Computed values

La3Zn22 (I41/amd); r2SCAN; volume: 17 A^3/atom
C6H24F2N12O10P2 (P1); r2SCAN+rVV10; 2p-projected electron count per O site in the occupied bands: 4.9; occupied O 2p band center relative to the valence band maximum: -2.54 eV; 2p-projected electron count per N site in the occupied bands: 4.1; occupied N 2p band center relative to the valence band maximum: -5.00 eV; 2p-projected electron count per F site in the occupied bands: 5.6; occupied F 2p band center relative to the valence band maximum: -5.22 eV
SrAgAl3 (Cmcm); r2SCAN; mean Bader atomic volume of strontium: 19.4 Å³; mean Bader atomic volume of silver: 31.2 Å³; mean Bader atomic volume of aluminum: 19.4 Å³
Hf2Zr3Ni2 (C2/m); r2SCAN; elastic constant C11: 172 GPa; elastic constant C12: 82.4 GPa; elastic constant C13: 94.0 GPa; elastic constant C22: 187 GPa; elastic constant C23: 81.4 GPa; elastic constant C33: 184 GPa
NaPb2LaI8 (P2/m); r2SCAN+rVV10; 6s-projected electron count per Pb site in the occupied bands: 2.0; occupied Pb 6s band center relative to the valence band maximum: -6.84 eV; 6p-projected electron count per Pb site in the occupied bands: 1.6; 5d-projected electron count per La site in the occupied bands: 1.7; 4f-projected electron count per La site in the occupied bands: 0.2; occupied La 4f band center relative to the valence band maximum: -0.97 eV
LMP (Cmcm); r2SCAN+U; electron effective mass: 0.53 m0
Zr4PtGa (I422); r2SCAN; elastic constant C11: 174 GPa; elastic constant C12: 109 GPa; elastic constant C13: 106 GPa; elastic constant C33: 162 GPa; elastic constant C44: 44.7 GPa; elastic constant C66: 5.2 GPa
La3Cu2Ga4 (C2/m); r2SCAN; abs. cross section per particle volume (small sphere in water, 400–700 nm): 18 μm²/μm³; abs. cross section per particle volume (small sphere in water, 700–1350 nm): 6.0 μm²/μm³